Computed values

Formula; Symmetry; Case; Functional; Defect formation energy [eV]
hexagonal Co2Ta9S6; P-62m; neutral S vacancy defect, Wyckoff 3f, x = 0.7, y = 0, z = 0, sulfur-rich growth conditions; DFT-r2SCAN; 3.11